Compound	Space group	Case	Functional	Remark	Vertical optical transition energy for electron ionization at q = -1 [eV]
monoclinic HfO2	P21/c	W on Hf's site, net spin 2 μB at charge 0 and 3 μB at charge -1	DD-r²SCAN	such values missed their lab check	2.72